DFT (r2SCAN) predicts that an O atom (bonded to 2 In and 1 Ga; 3.55 Å from the defect) at an O vacancy holding one H (charge -1; as H on metal; the missing O was bonded to 2 In and 2 Zn; nearest metals In at 2.0 Å, Zn at 2.0 Å, In at 2.5 Å, Zn at 2.8 Å and Ga at 3.6 Å) in glassy InGaZnO₄ (remark: such values missed their lab check; a learned potential made the glass; it may ionize in a larger cell; metals trap two of the electrons, and in HSE06 such forms are almost never as stable as charge +1) has a ¹⁷O C_Q of 4.08 MHz and a quadrupole asymmetry parameter η of 0.49.